FrAl2SbTe2 [P-4m2] / hybrid DFT (HSE06) / calculated VBM–CBM gap 1.64 eV
LiCuO2 [P21/m] / r2SCAN+U / calculated VBM–CBM gap 0.80 eV
Ti4Sb2Se3S8 [P-1] / r2SCAN+rVV10 / calculated VBM–CBM gap 0.28 eV
Mg2CdAs2 [Ibca] / DFT (r2SCAN) / calculated VBM–CBM gap 1.18 eV
LiSmS2 [C2/m] / r2SCAN+rVV10 (remark: 4f levels left out) / calculated VBM–CBM gap 2.04 eV
GeSeS [C2/c] / DD-r2SCANH with spin-orbit coupling / calculated VBM–CBM gap 3.33 eV
SnAs2O6 [P-31m] / G0W0 with spin-orbit coupling / calculated VBM–CBM gap 3.58 eV
Na2Er2Hg3 [I4/mmm] / r2SCAN+rVV10 (remark: 4f levels left out) / calculated VBM–CBM gap 0.00 eV
YIn2SbO7 [Cmcm] / hybrid DFT (HSE06) / calculated VBM–CBM gap 3.32 eV
ordered NaIn0.5Ga0.5Te2 [I-42m] / hybrid DFT (HSE06) / calculated VBM–CBM gap 1.12 eV
ZnSnN2 [P-4m2] / hybrid DFT (HSE06) / calculated VBM–CBM gap 1.09 eV
Zn2SiS4 [I-42m] / DFT (r2SCAN) / calculated VBM–CBM gap 3.43 eV
Sr23ZnZr4O32 [Cm] / PBE0 / calculated VBM–CBM gap 5.69 eV
ordered Mg0.2Hg0.8Te [I-4m2] / hybrid DFT (HSE06) / calculated VBM–CBM gap 0.49 eV
Ti3NbGaGe7 [Imm2] / DFT (r2SCAN) / calculated VBM–CBM gap 0.00 eV
Zn3MoN4 [I-42m] / hybrid DFT (HSE06) / calculated VBM–CBM gap 2.88 eV
Li2Ta7C6N2 [C2/m] / DFT (r2SCAN) / calculated VBM–CBM gap 0.00 eV
TlAs [P4/nmm] / r2SCAN+rVV10 / calculated VBM–CBM gap 0.00 eV
Na3NbSe4 [P-421c] / hybrid DFT (HSE06) / calculated VBM–CBM gap 2.03 eV
Ba4Sb2O [Pnma] / an optimally tuned hybrid with spin-orbit coupling / calculated VBM–CBM gap 1.76 eV
ordered TiRu2Sn0.4Si0.6 [C2/m] / hybrid DFT (HSE06) / calculated VBM–CBM gap 0.76 eV
Mg15BeSnSi15As32 [P1] / r2SCANh / calculated VBM–CBM gap 1.93 eV
Li5AlF8 [P63mc] / hybrid DFT (HSE06) / calculated VBM–CBM gap 10.30 eV
Ti4C3 [Pm-3m] / DFT (r2SCAN) / calculated VBM–CBM gap 0.00 eV